Calculated properties

Task: estimate the DD-PBE0 on HSE06 geometries result for the Si–Si complex (Si_Hf–Si_Hf) in hafnium(IV) silicate (I4₁/amd) (q = +3, S = 3/2, approximately C1 symmetry).
Answer: total spin-up minus spin-down population of the Hf atoms -0.03 electrons, total spin-up minus spin-down population of the O atoms 3.05 electrons and total spin-up minus spin-down population of the Si atoms -0.02 electrons

Task: estimate the B3LYP-D4/C-PCM result for aqueous In-As scission with OH⁻ as the etching species (In(OH)₂(H₂O)-AsH₂ cluster for InAs) (no explicit water beyond the model, etchant concentration 1 mol·L⁻¹, hydrolysis mechanism) (remark: this method missed its lab check; the metal has fewer neighbors than in many solids, so may react far more easily than its film; the metal may hold too few waters; with so few waters the barrier may be far off; ωB97M-V's barriers on metals are below measured ones).
Answer: free energy rise between the two structures that determine the ωB97M-V barrier (25 °C) 126.0 kJ mol⁻¹

Q: What does LDA give for a bilayer of H-MoSeTe (Se-Mo-Te from the bottom) in AbA CbC stacking (stacking written from the bottom layer up, anion sites capitalized) (remark: not checked against measurements)?
A: The calculated band gap is 0.88 eV.

Task: estimate the optB88-vdW//rev-vdW-DF2 result for the reaction AlCl* → Al* + Cl* on Al-terminated D023-ZrAl3(110) (remark: the same calculation in rev-vdW-DF2 missed its lab check).
Answer: forward activation barrier from the adsorbed reactant 0.27 eV and energy of the activated complex relative to the reactant in the gas phase -1.50 eV

Task: estimate the r2SCAN result for a Zn atom (neighbours O at 1.91, 1.98 and 2.05 Å; nearest metal In at 3.00 Å; 2.16 Å from the defect) at an O vacancy with one H 4.7 Å away (charge 0; as H on metal; the missing O was bonded to 1 In and 2 Zn; the metals nearest to the vacant site are In at 1.6 Å, Zn at 2.2 Å, Zn at 2.4 Å, Zn at 3.1 Å and Ga at 3.4 Å) in amorphous mixed oxide of indium, gallium and zinc in the atomic proportions 1:1:2 (remark: not checked against measurements; a learned potential made the glass; it may ionize in a larger cell; the isotropic part lacks core polarization; this form is never the stable one in HSE06).
Answer: isotropic part of the ⁶⁷Zn hyperfine interaction 92.0 MHz, ⁶⁷Zn hyperfine tensor eigenvalue closest to zero 86.0 MHz, principal value of A(⁶⁷Zn) with the second-largest magnitude 89.0 MHz and ⁶⁷Zn hyperfine coupling A_zz (largest-magnitude principal value) 102 MHz

Task: estimate the PBEsol at r2SCAN's lattice result for the Mg–Mn complex (Mg_Ga–Mn_Ga) in alpha-gallium mononitride (q = -1, point group Cs).
Answer: mean separation of the defect's magnesium atom from 4 neighbouring nitrogen atoms 2.055 angstrom

Q: What does HSE06 give for Zn_Al defect near the interface between amorphous Al₂O₃ and the amorphous In₃GaZn₂O₈ beneath it (z = 5.2 Å into a-Al₂O₃ (z = 0 at interface 1), bonding neighbors: 5 O) (remark: one site in one model; the glass itself may hold the carrier; this method missed its lab check; includes rebonding)?
A: The vertical CTL (0 → -1) referenced to the VBM of a-In₃GaZn₂O₈ is 2.22 eV, the Franck-Condon relaxation energy in charge state -1 after the vertical transition from 0 is 1.45 eV and the ΔQ (0/-1) is 5.4 amu^½ Å.

Q: What does r2SCAN give for a Ga atom (bonded to 4 O; 3.28 Å from the defect) at an O vacancy with two H 3.5 and 4.1 Å away (charge 0; as two H on metals; the missing O was bonded to 1 In and 2 Ga; the metals nearest to the vacant site are Ga at 2.0 Å, In at 2.0 Å, Ga at 2.3 Å, In at 3.0 Å and In at 3.5 Å) in amorphous In-Ga oxide (In:Ga = 1:2) (remark: not checked against measurements; a learned potential made the glass; with the core hole its sign may differ)?
A: The ΔE_B(Ga 1s, initial state) with respect to the pristine-film Ga average is -0.12 eV and the initial-state Ga 1s core-level binding energy shift relative to the same atom in the defect-free structure is -0.37 eV.

Task: estimate the transition-state theory on r2SCAN+rVV10 result for the reaction Ta-N + H2 → Ta-H + H-N of one molecule with one Ta-N bond in Ta₃N₅ in non-crystalline form (reaction at one typical 2.01 Å bond, where the attacked Ta has 6 N ligands and the departing N binds 4 Ta at 87°, 94° and 152° to that bond) (remark: not checked against measurements; a learned potential made the glass; the search is unsure in glasses with a metal; the attacked bond doesn't fully break; no tunnelling or back reaction).
Answer: base-10 logarithm of the unimolecular rate constant in s⁻¹ for reaction of the pre-reactive complex at 400 °C 0.3, log₁₀ of the pseudo-first-order rate constant per bond in s⁻¹, in equilibrium with gas at 1 bar and 400 °C -8.4, base-10 logarithm of the unimolecular rate constant in s⁻¹ for reaction of the pre-reactive complex at 900 °C 5.2 and log₁₀ of the pseudo-first-order rate constant per bond in s⁻¹, in equilibrium with gas at 1 bar and 900 °C -2.1

Q: What does r2SCAN give for substitutional B on a Si site at the C54 TiSi₂(001)/Ta-terminated WC-type TaN(0001) coincidence interface (solute coverage of one atom per 1.38 nm², surface unit cells matched 7:19, relative rotation 4.2°, -1.2% and -1.8% strain on TaN, a < b < c setting) (remark: this method missed its lab check; an idealized interface, with no sites tried inside the TaN; the host has moments that may be an artifact; the conductor would break within itself first)?
A: The Rice-Wang change in cleavage work per impurity atom (negative when embrittling), impurity left on the TaN side of the cleaved interface is 0.10 eV and the change in interfacial work of separation ΔW_sep per area, solute on the TaN side after fracture is 0.01 J m⁻².

Q: What does r2SCAN give for an O atom (bonded to 3 In and 1 Zn; to 4 In and 1 Zn without the defect; 3.22 Å from the defect) at an O vacancy holding two H (charge 0; as two H on metals; the missing O was bonded to 2 In, 1 Ga and 1 Zn; nearest metals Zn at 1.7 Å, Ga at 2.0 Å, In at 2.8 Å, In at 2.8 Å and In at 3.2 Å) in amorphous mixed oxide of indium, gallium and zinc in the atomic proportions 3:2:1 (remark: not checked against measurements; a learned potential made the glass; includes a lasting rearrangement of the glass; with the core hole its sign may differ)?
A: The ΔE_B(O 1s, initial state) with respect to the pristine-film O average is -0.12 eV and the initial-state O 1s core-level binding energy shift relative to the same atom in the defect-free structure is -0.30 eV.

Task: estimate the r2SCAN+rVV10 + SOC result for Mn adatom on free-standing monolayer 2H-WSe₂ (remark: such values missed their lab check).
Answer: (+1/0) level relative to the valence band maximum 0.89 eV, (+1/0) level's depth below the conduction band minimum 0.52 eV and charge-state transition energy E(+1/0) on the absolute vacuum scale -4.20 eV

Q: What does ωB97M-V/C-PCM//B3LYP-D4 give for the aqueous cleavage of the Si-O bond of SiF-O at a corner of the cube Si8O12, whose other corners bear H (a cluster model of SiO2) by HF2⁻ (associative pathway, 3 additional explicit waters, etchant concentration 1 mol/L) (remark: this method missed its lab check; in ωB97M-V/SMD it lies below a neighboring minimum, so is no barrier from that side)?
A: The free energy of the third activated complex (H transfer) relative to the sum of the individual reactant free energies at 25 °C is 34.2 kJ mol⁻¹.

Q: What does r2SCAN molecular dynamics give for the recoil ejection of GeCl from the surface of Ge(100)-(2×1), with one Cl on each dimer atom (kick 25° from the outward normal at a random open azimuth to the group GeCl as a whole, which has 3 Ge-Ge bonds to the surface and whose Ge lies 2.03 Å below the highest atom, 1.28 nm² cell at 0 K, one trajectory after a recoil of 6.356 eV, the departing fragment being the kicked atoms with any ligands that hung on them, less any that have broken away)?
A: The normal kinetic energy of the departing fragment at 198.44 fs is 0.68 eV, the normal kinetic energy of the departing fragment at 242.41 fs is 0.56 eV, the normal kinetic energy of the departing fragment at 304.89 fs is 0.45 eV and the normal kinetic energy of the departing fragment at 354.01 fs is 0.46 eV.

Q: What does PBEsol at r2SCAN's lattice give for Mg on In's site in bixbyite In2O3 (Ia-3) (charge -1, S6 symmetry, local vibrational mode: the only one, in a phonon gap) (remark: its lab check passed, but had no case like this; may lie within the host's longitudinal optical band)?
A: The harmonic vibrational frequency is 264 1/cm.

Task: estimate the r2SCAN result for an In atom (with a share of the trapped electrons; neighbours O at 2.20, 2.23, 2.25 and 2.27 Å; nearest metal Ga at 2.69 Å; 4.38 Å from the defect) at interstitial H (charge -1; as a hydroxyl; nearest metals Ga at 2.4 Å, Ga at 2.7 Å, Ga at 2.7 Å, Zn at 2.7 Å and Zn at 2.7 Å) in amorphous mixed oxide of indium, gallium and zinc in the atomic proportions 1:3:2 (remark: not checked against measurements; a learned potential made the glass; metals trap two of the electrons, and in HSE06 such forms are almost never as stable as charge +1; includes a lasting rearrangement of the glass; without the cell's charged background, about 0.2 eV higher per unit of positive charge; with the core hole its sign may differ).
Answer: ΔE_B(In 1s, initial state) with respect to the pristine-film In average 0.45 eV and initial-state In 1s core-level binding energy shift relative to the same atom in the defect-free structure 0.66 eV

Q: What does HSE06 + transition-state theory with a kT/h prefactor give for an O vacancy near the interface of amorphous Al2O3 on amorphous SiO2 (0.9 Å into the amorphous SiO2 from interface 1, total charge +1, reaction: Si-H-Si → Si-Si + H on a nearby anion) (remark: one path at one site in one model; not checked against measurements)?
A: The log10 of the ZPE-corrected forward rate constant in s⁻¹ at 125 °C is -1.5, the log10 of the ZPE-corrected forward rate constant in s⁻¹ at 400 °C is 4.6, the common logarithm of the zero-point-corrected back-reaction rate in s⁻¹ at 125 °C is -0.3 and the common logarithm of the zero-point-corrected back-reaction rate in s⁻¹ at 400 °C is 5.3.

Task: estimate the PBEsol result for diffusion of the pair of substitutional Cl and a vacancy on Al sites along the Σ11 (113)[1-10] symmetric tilt grain boundary in L12 Al3Sc (remark: not checked against measurements).
Answer: energy of the defect at the boundary minus that of the same defect in bulk Al₃Sc -0.89 eV

Task: estimate the r2SCAN result for wurtzite GaN alloyed with Be and Zr at 4.17% and 4.17% of the cation sites, respectively (unstressed single-domain crystal, disorder represented by a single Ga₄₄Be₂Zr₂N₄₈ quasirandom cell) (remark: not checked against measurements).
Answer: elastic tensor component C11 345 GPa, elastic tensor component C12 131 GPa, elastic tensor component C13 100 GPa, elastic tensor component C33 373 GPa and elastic tensor component C44 93 GPa

Task: estimate the r2SCAN-D4/SMD//B3LYP-D4 result for silicon–carbon bond rupture by F⁻ together with NH₄⁺ in water for the Si(OH)F₂–CH₃ cluster representing a low-k organosilicate (3 additional explicit water molecules, 1 M preassociated etchant, associative pathway) (remark: this method missed its lab check).
Answer: activation free energy at 25 °C (largest rise from the reactants or any earlier minimum) 134.6 kJ mol⁻¹ and log10 of the Eyring rate constant per bond (s⁻¹) at 25 °C and 1 M preassociated etchant -10.8

Task: estimate the rev-vdW-DF2 result for an ordered monolayer of the alkyne C10H18 (R-C≡CH → RCC* + ½ H2, R = octyl) on bare Rh(111) surface (remark: not checked against measurements; a small difference, which magnifies errors).
Answer: ΔE per added molecule (4.02 → 4.60 molecules/nm², ΔE < 0 favorable) -2.4 eV and ΔE per added molecule (4.60 → 5.36 molecules/nm², ΔE < 0 favorable) -2.2 eV

Task: estimate the HSE06 result for interstitial H near the interfaces of HfO₂ on an interfacial SiO₂ layer on Si(001) (depth 1.3 Å in a-SiO₂ from interface 1, top Si(001) face/SiO₂, binds to 1 Si in charge state +1 and to 1 Si in charge state -1) (remark: one site in one model; a metastable level; its rebonding leaves an atom further out short of a bond; not converged with the cell's size; this method missed its lab check).
Answer: charge transition level above the Si VBM for 0 → +1, at the fixed geometry of the initial charge state 0.19 eV, Franck-Condon relaxation energy in charge state +1 after the vertical transition from 0 0.15 eV and ΔQ (+1/0) 2.1 amu^½ Å

Task: estimate the ωB97M-V//r2SCAN+rVV10 result for the reaction GaH(g) + H* → GaH2* (insertion in a surface bond) at a surface N atom on H-terminated AlN(0001̄) (fractional H surface coverage 0.75, slab supercell with 1.00 nm² surface area per side) (remark: not checked against measurements).
Answer: pre-reaction adsorption energy, negative when bound -1.41 eV and energy change on going from the separated reactants to the product -1.56 eV

Q: What does rev-vdW-DF2 give for a 4-atom indium cluster supported on monolayer PtSe₂ in the 1T phase (most stable configuration found, no reaction with the surface) (remark: the same calculation in r2SCAN+rVV10 missed its lab check)?
A: The binding energy per atom relative to isolated adatoms (positive = bound) is 0.07 eV, the detachment energy of one atom to an isolated adatom is 0.20 eV, the E_b/n relative to isolated gas-phase atoms (positive = bound) is 1.89 eV and the E_2 + E_2 − E_N (adsorbed clusters, N the total number of atoms) is 0.36 eV.